{"compound": "AlB2", "space_group": "P6/mmm", "system": "Cd substituting for Al, 1 in 8", "method": "GGA-PBEsol", "ΔE_sub [eV]": 2.43}
{"compound": "In2Ga4PSb5", "space_group": "Pm", "system": "Hg substituting for In (next to 4 Sb), 1 in 4", "method": "r²SCAN", "remark": "doubtful: it includes the strain energy of another functional's geometry", "ΔE_sub [eV]": 0.84}
{"compound": "CdZn₂O₃", "space_group": "Imm2", "system": "In_Zn, 1 in 10", "method": "MACE-MPA-0 (machine-learned potential)", "ΔE_sub [eV]": 0.04}
{"compound": "NbW₂CN₂", "space_group": "P3m1", "system": "Ta_Nb, 1 in 4", "method": "r²SCAN+rVV10", "remark": "doubtful: it includes the strain energy of another functional's geometry", "ΔE_sub [eV]": -0.12}
{"compound": "TiSnSe4", "space_group": "P3m1", "system": "V substituting for Ti, 1 in 4", "method": "PBE+D3(BJ)", "ΔE_sub [eV]": 1.66}
{"compound": "Mo₂SeTe₃", "space_group": "P3m1", "system": "Br_Te (site 1 of 3), 1 in 12", "method": "rev-vdW-DF2", "ΔE_sub [eV]": 0.36}
{"compound": "B1 lead sulfide", "system": "P_S, 1 in 16", "method": "LDA", "remark": "doubtful: it includes the strain energy of another functional's geometry", "ΔE_sub [eV]": 1.48}
{"compound": "In₃AsSb₂", "space_group": "Cm", "system": "Si_Sb, under +2.25% of biaxial strain in the (001) plane, 1 in 10", "method": "GGA-PBE", "remark": "doubtful: it includes the strain energy of another functional's geometry", "ΔE_sub [eV]": 1.10}
{"compound": "antimony selenoiodide (SbSeI)", "space_group": "Pnma", "system": "S_Se, 1 in 8", "method": "PBE+D3(BJ)", "ΔE_sub [eV]": -0.17}
{"compound": "W", "space_group": "Im-3m", "system": "Nb substituting for W, 1 in 32", "method": "GGA-PBE", "remark": "doubtful: it includes the strain energy of another functional's geometry", "ΔE_sub [eV]": -0.32}
{"compound": "Ti2TaWN4", "space_group": "P3m1", "system": "C substituting for N (next to 3 Ti and 3 W), 1 in 16", "method": "WC", "remark": "doubtful: it includes the strain energy of another functional's geometry", "ΔE_sub [eV]": 1.62}
{"compound": "In2GaAs3", "space_group": "P3m1", "system": "Si substituting for In (site 1 of 2), 1 in 8", "method": "GGA-PBE", "remark": "doubtful", "ΔE_sub [eV]": 0.82}